{"formula": "reconstructed variant of F-bearing amorphous HfO2", "case": "recoil ejection of O from the surface, O atom 2.49 Å below the topmost atom, with 2 O-Hf bonds to the surface, 13.32 eV recoil along the outward surface normal, 1.19 nm² cell, 0 K, single trajectory", "xc": "r2SCAN molecular dynamics", "remark": "a learned potential made the glass", "increase in potential energy at t = 45.45 fs [eV]": 10.27, "increase in potential energy at t = 56.44 fs [eV]": 10.81}
{"formula": "a-In–Ga–Zn–O with cation ratio In:Ga:Zn = 3:2:1", "case": "O atom (bonded to 3 In and 1 Zn; 3.35 Å from the defect) at interstitial H (charge +1; as a hydroxyl; nearest metals In at 2.3 Å, In at 2.5 Å, In at 2.6 Å, Zn at 2.7 Å and In at 2.8 Å)", "xc": "r²SCAN", "remark": "not checked against measurements; a learned potential made the glass; without the cell's charged background, about 0.2 eV higher per unit of positive charge; with the core hole its sign may differ", "initial-state O 1s core-level shift (CLS) from the mean O binding energy in the defect-free film [eV]": 0.37, "initial-state O 1s core-level binding energy shift relative to the same atom in the defect-free structure [eV]": 0.04}
{"formula": "α-quartz O2Si", "case": "complex of a hafnium atom occupying a silicon lattice site and a fluorine atom occupying an oxygen lattice site, N↑ − N↓ equivalent to 0 μB at q = +1 and 1 μB at q = 0, higher-lying local minimum at q = 0", "xc": "DD-r2SCAN", "remark": "it has rearranged away from the named sites; one charge is never the lowest (negative U); such values missed their lab check", "Franck–Condon shift d_FC in charge state +1, from the geometry of charge state 0 [eV]": 2.07, "Franck–Condon shift d_FC in charge state 0, from the geometry of charge state +1 [eV]": 1.92}
{"formula": "indium zinc oxide (amorphous, 1 In per 2 Zn)", "case": "O atom (neighbours Zn at 1.89 Å (which has 4 O), Zn at 1.90 Å (4 O), In at 2.19 Å (5 O); 3.12 Å from the defect) at an O vacancy (charge 0; the missing O was bonded to 2 In and 2 Zn; nearest metals Zn at 1.5 Å, Zn at 1.6 Å, In at 2.3 Å, In at 2.6 Å and Zn at 2.9 Å)", "xc": "LAK ΔSCF on r2SCAN geometries", "remark": "not checked against measurements; a learned potential made the glass", "core-electron binding energy shift ΔCEBE of O 1s from the O mean in the defect-free film [eV]": -0.02}
{"formula": "zinc-blende GeSi", "case": "technetium atom occupying a silicon lattice site, ordered alloy, ground-state structure in each charge state", "xc": "HSE", "remark": "not checked against measurements", "thermodynamic transition level ε(+1/0) relative to the valence band maximum at a hydrostatic volumetric strain of -1.5% [eV]": 0.023, "thermodynamic transition level ε(+1/0) relative to the valence band maximum at a hydrostatic volumetric strain of +1.5% [eV]": 0.055, "(+1/0) charge transition level above the VBM at +1% strain under uniaxial stress along [110], most favorable defect orientation [eV]": 0.002}
{"formula": "Ni", "sg": "No. 225", "case": "suspended (111)-oriented film, 0.8 nm in thickness,, 4-layer slab", "xc": "r2SCAN on rescaled PBEsol geometries", "remark": "this method missed its lab check on elements' work functions", "WF [eV]": 4.90}
{"formula": "β-Si3N4(0001) with surface densities of 6.0 nm⁻² for NH2 and 6.0 nm⁻² for NH", "case": "band of the symmetric N-H stretch of weakly hydrogen-bonded NH2 bonded to Si (3 modes per cell) at the reacting site before the step N-H* + Mo(NtBu)2(NMe2)2 → N-Mo(NtBu)2(NMe2)* + HNMe2, in-plane cell area of 1.5 nm²", "xc": "GGA-PBEsol", "average interatomic distance in the bonds that stretch [Å]": 1.023}
{"formula": "H3O⁺-mediated Si–C bond hydrolysis in Si(OH)3–CH3 (low-k SiCOH cluster model) in aqueous solution", "case": "no added explicit waters, c(etchant) = 1 mol dm⁻³, adduct-free direct pathway", "xc": "r2SCAN-D4/SMD//B3LYP-D4", "remark": "this method missed its lab check; the change with temperature is unreliable; a structure keeps a stray imaginary mode; with so few waters the barrier may be far off", "base-10 logarithm of the per-bond Eyring rate in s⁻¹ at 80 °C and an etchant concentration of 1 mol L⁻¹": -4.6, "base-10 logarithm of the per-bond Eyring rate in s⁻¹ at 160 °C and an etchant concentration of 1 mol L⁻¹": -1.7}
{"formula": "one Xe atom on free-standing monolayer h-BN with a 13-atom hole (the three rings about one B) whose 9 rim atoms each carry one H", "xc": "r2SCAN+rVV10", "remark": "r2SCAN+rVV10 missed its lab check on the few such cases measured; only a gas that has settled in a well meets a barrier", "ΔE_TS for permeation (vs. free gas) [eV]": -0.134}
{"formula": "Al", "sg": "No. 225", "case": "substitutional-interstitial Mn-H pair (Mn on the Al site), supercell of 108 sites, pair distance 3.35 Å, 2 shared host neighbours, H with 4 neighbouring Al", "xc": "RPBE on rescaled r2SCAN geometries", "remark": "not checked against measurements", "pair binding energy (positive when binding is favorable) [eV]": 0.034}
{"formula": "cubic AlP", "case": "barium atom occupying an aluminum lattice site", "xc": "r2SCAN with HSE06 band edges", "remark": "this method missed its lab check", "transition level ε(0/−) measured from the VBM [eV]": 1.42, "transition level ε(0/−) measured down from the CBM [eV]": 0.86}
{"formula": "aqueous cleavage of the Sn-O bond of Sn(CH3)(OH)2-OSn(OH)2CH3 (a cluster model of a tin-oxo resist) by H2O2 (keeping its O-O bond)", "case": "3 additional explicit water molecules, 1 M etchant, pathway in which the metal first binds the incoming group", "xc": "PBE0-D3(BJ)/SMD//B3LYP-D4", "remark": "this method missed its lab check; includes the metal's uptake of water; the metal may hold too few waters; forms with a further bridge, which can be much lower, were left out", "relative Gibbs energy of the post-reaction complex (25 °C, separated reactants as zero) [kJ/mol]": 2.8}
{"formula": "gallium zinc oxide (amorphous, 2 Ga per 1 Zn)", "case": "O atom (bonded to 2 Ga and 2 Zn; 3.00 Å from the defect) at an O vacancy (charge +2; the missing O was bonded to 2 Ga and 1 Zn; nearest metals Ga at 1.9 Å, Ga at 2.0 Å, Zn at 2.0 Å, Zn at 3.2 Å and Ga at 3.3 Å)", "xc": "r²SCAN", "remark": "not checked against measurements; a learned potential made the glass; includes a lasting rearrangement of the glass; without the cell's charged background, about 0.2 eV higher per unit of positive charge; with the core hole its sign may differ", "initial-state O 1s core-level shift (CLS) from the mean O binding energy in the defect-free film [eV]": 0.50, "initial-state O 1s core-level binding energy shift relative to the same atom in the defect-free structure [eV]": 0.17}
{"formula": "amorphous LaAlO3 network", "case": "reaction Al-O + H2S → Al-SH + H-O of one molecule with one Al-O bond, at a representative 1.72 Å Al–O bond, with the attacked Al coordinated by 4 O, and the leaving O by 1 Al and 2 La at 127° and 127° to that bond", "xc": "r2SCAN on r2SCAN+rVV10 geometries", "remark": "the same calculation in r2SCAN+rVV10 missed its lab check on reaction energies; a learned potential made the glass; other bonds change too; the search is unsure in glasses with a metal; the molecule falls apart with no barrier; the attacked bond doesn't fully break; includes a lasting rearrangement of the glass", "energy of the product minus that of the free molecule plus the empty glass [eV]": 1.69}
{"formula": "4H-CSi", "sg": "No. 186", "case": "complex of a chlorine atom occupying a carbon lattice site and a boron atom occupying a carbon lattice site, charge-state-specific ground-state geometry", "xc": "HSE", "remark": "not checked against measurements", "lowest principal value of the force dipole tensor at defect charge q = 0 (positive when it dilates the crystal) [eV]": 20.8, "middle principal value of the elastic dipole tensor P_ij at q = 0 (positive = expands the crystal) [eV]": 23.3, "elastic dipole tensor, max. principal value (q = 0, > 0 for expansion) [eV]": 27.8}
{"formula": "InAl3As4 (indium aluminum arsenide)", "sg": "No. 215", "case": "gadolinium atom occupying an indium lattice site, ordered phase of the alloy", "xc": "r²SCAN", "shortest Gd–As bond length, q = 0 [Å]": 2.75, "off-center displacement of Gd (charge state 0) [Å]": 0.03}
{"formula": "2H-stacked MoTe2 (P63/mmc) in which nitrogen substitutes for 2.08% of the tellurium atoms (impurity density 5.4×10²⁰ cm⁻³)", "case": "bulk layered material, ordered neutral dopants, lattice constants fixed at pristine r2SCAN+rVV10 values, SOC neglected", "xc": "TASK on r2SCAN+rVV10 geometries", "remark": "not checked against measurements; its carriers are neither clearly free nor bound", "total moment μ_tot per dopant [Bohr magnetons]": 0.78, "N local moment [Bohr magnetons]": 0.11, "spin magnetic moment on the atoms coordinating N [Bohr magnetons]": -0.04}
{"formula": "clean (111) surface of copper", "case": "Ta atom (in Cl4Ta; bonded to 4 Cl, and to 4 Cu of the surface) of the adsorbed product of the step TaCl5 → TaCl4* + Cl*, 1.14 nm⁻² coverage", "xc": "RPBE ΔSCF on r2SCAN+rVV10 geometries", "remark": "not checked against measurements; the product may have lower forms; less sure for a transition metal in a compound", "Ta 4f7/2 BE shift from Ta with 5 bonded Cl neighbors in TaCl5 vapor (WF of the adsorbate-free surface added) [eV]": -4.53}
{"formula": "reaction Rh(acac)3(g) + 9 N2H4(g) → Rh(s) + 6 CO(g) + 21/2 H2(g) + 9 N2(g) + 9 CH4(g)", "case": "acac: acetylacetonate", "xc": "r2SCAN+rVV10//rev-vdW-DF2", "remark": "this method missed its lab check, putting depositions too far uphill", "reaction energy (electronic) [eV]": -0.76, "reaction free energy at 200 °C with each gas at 1 bar [eV]": -20.90, "reaction free energy at 300 °C with each gas at 1 bar [eV]": -24.26, "reaction free energy at 400 °C with each gas at 1 bar [eV]": -27.64}
{"formula": "bare, unpassivated (10-10) GaN", "case": "surface N atom (bonded to 3 Ga, and to Hf of the adsorbate; 0.1 Å below the adsorbate-free surface's top heavy atom; one of 2 alike) beside intact adsorbed HfCl4, 1.01 nm⁻² coverage", "xc": "r2SCAN on r2SCAN+rVV10 geometries", "Q_Bader of N (ground state) [e]": -1.59, "final-state Bader charge of N, including the core-hole charge [e]": -1.34}
{"formula": "monoclinic Ga2O3", "case": "sodium atom occupying a gallium lattice site, at the Ga site with 6 O neighbors (average distance 2.00 Å), spin moment 1 μB in the -1 charge state and 0 μB in the -2 charge state", "xc": "HISS", "remark": "such values missed their lab check", "vertical emission energy for recombination of a conduction band electron with the defect in charge state -1 [eV]": 1.84, "vertical photoionization energy for electron emission from charge state -2 [eV]": 4.67}
{"formula": "entrance-channel complex of the gas-phase Ga(C2H5)3 + CH3SH → Ga(C2H5)2(CH3S) + C2H6 protolysis", "case": "total electron spin 0", "xc": "ωB97X-D3(BJ)", "S − ΣS(free reactants) at 298 K, 1 bar [J/(mol K)]": -165.6, "net Hirshfeld charge on the first reactant moiety [e]": -0.25}
{"formula": "reaction Ru(PhEt)(chd)* → Ru(cyclo[CH2CHCHCHCHCH])(PhEt)* + H* on Ru(10-15) precovered with 5.9 CO per nm²", "case": "1.69 nm² cell, PhEt: ethylbenzene, chd: 1,3-cyclohexadiene", "xc": "harmonic transition-state theory on r2SCAN+rVV10//rev-vdW-DF2", "remark": "the same calculation in rev-vdW-DF2 missed its lab check on clean surfaces' barriers; a bond is so stretched that an adsorbate may be little more than its pieces; an adsorbate's ring lies on the surface, and has nearly left its metal; may be too fast, as any rise to the separated fragments isn't counted", "log10(k_f/s⁻¹) at 200 °C": 9.5, "log10(k_f/s⁻¹) at 300 °C": 10.0, "log10(k_f/s⁻¹) at 400 °C": 10.4}
{"formula": "the reaction Si2Cl6* → 2 SiCl3* on Si-terminated PtSi(011) (axes b < a < c) precovered with 5.7 Cl per nm²", "case": "1.58 nm² cell", "xc": "optB88-vdW//rev-vdW-DF2", "remark": "the same calculation in rev-vdW-DF2 missed its lab check on clean surfaces' barriers; the layer rearranges into a higher form than its reference, and a lower one may exist; a lower path, on which other bonds change too, may exist", "transition-state level on the energy profile, with the gas-phase reactant as zero [eV]": 3.27}
{"formula": "surface reaction SiHCl3* → SiHCl2* + Cl* over IrSi(011), Si-terminated, axes b < a < c, with a preadsorbed Ir density of 19.1 per nm²", "case": "in-plane cell area 1.57 nm²", "xc": "optB88-vdW//rev-vdW-DF2", "remark": "the same calculation in rev-vdW-DF2 missed its lab check on clean surfaces' barriers; the surface itself rearranges; the saddle is mainly another motion than the bond's breaking", "transition-state level on the energy profile, with the gas-phase reactant as zero [eV]": -0.46}
{"formula": "a shorted capacitor of polar (Pca21) Hf0.5Zr0.5O2 (001) between N-ended TiN(111) electrodes", "case": "8 cation planes thick, ordered alloy, rock-salt TiN strained to fit the film, abrupt single-domain model, polarization counted from cubic fluorite, with 1/2 O added and 1/2 H added for each outermost cation at its top interface, polarized away from the top interface", "xc": "r2SCAN+rVV10", "remark": "not checked against measurements; an electrode reconstructed", "bulk-normalized out-of-plane polarization at the film's midplane [%]": 117}
{"formula": "CF2 adsorbed on bare Si(111), with adatoms and rest atoms (2×2)", "case": "coverage 0.65 per nm², intact", "xc": "rev-vdW-DF2//r2SCAN+rVV10", "remark": "the same calculation in r2SCAN+rVV10 missed its lab check; the gap nearly closes, so it's sensitive to the cell and method; at best metastable, as a reacted form is lower in r2SCAN+rVV10", "E_slab+ads − E_slab − E_ads,free [eV]": -1.61}
{"formula": "H interstitial near where pseudomorphic In0.5Ga0.5As meets the (001) face of InP", "case": "3.4 Å from interface 1 on the InP side, binds 1 P when charged +1 and 1 In when charged -1", "xc": "TASK", "remark": "one site in one model; its depth differs with its charge; the same calculation in HSE06 missed its lab check", "trap energy E_T − E_V for the +1/-1 transition, with respect to the In0.5Ga0.5As valence band [eV]": 0.75}
{"formula": "bare monoclinic ZrO2(-111)", "case": "C atom (bonded to 3 H and N; one of 4 alike) of intact adsorbed SiMe2(NMe2)2, coverage 0.75 per nm²", "xc": "PBEsol ΔSCF on r2SCAN+rVV10 geometries", "remark": "not checked against measurements", "C 1s XPS chemical shift vs. C bonded to 3 H and one N in gas-phase BDMADMS [eV]": -0.07}
{"formula": "second transition state in the aqueous cleavage of the Ti-N bond of Ti(OOH)(OH)2-NHTi(OH)3 (a cluster model of titanium nitride in peroxide) by H3PO4", "case": "3 further explicit waters, etchant at 1 mol/L, a path on which the metal first binds the new group; at this point: Ti-N breaks and H transfer", "xc": "B3LYP-D4/C-PCM", "Ti–N(leaving group) distance [Å]": 2.659, "imaginary-mode frequency ν_i (magnitude) [1/cm]": 202}
{"formula": "extra Ge atom in methyl-doped organosilicate glass (SiCOH) at one CH3 to three Si", "case": "electron chemical potential at midgap", "xc": "PBEsol on r2SCAN geometries", "remark": "not checked against measurements; the glass is a bond-switching model; a higher charge may be more stable; no lower charge was tried", "lowest-energy charge state [e]": 0.00}
{"formula": "BSG (Si30B8O72, B:Si = 4:15)", "case": "one He atom, at one cell's bottleneck, in a ring of 8 Si, 2 B and 10 O atoms, centred 1.99 Å from the nearest atom of the undisturbed glass, closest contact He to O 2.23 Å", "xc": "PBE0-D3(BJ) on r2SCAN+rVV10 geometries", "remark": "not checked against measurements; the glass is a bond-switching model", "percolation barrier for permeation through the glass, measured from the free gas [eV]": 0.33, "activation energy for diffusion, from the most stable site to the top of the easiest path through the glass [eV]": 0.38}